Simulation summary

Formula  Symmetry  Case  Functional  Result
SiB4As3  No. 121  spin-orbit: if heavy  r2SCAN  electrical resistivity of a square nanowire 8 nm wide at room temperature (r2SCAN, with any SOC correction) 30.0 μΩ-cm
AlTeBr  No. 58  -  r2SCAN+rVV10  cell volume per atom 31.8 Å3/atom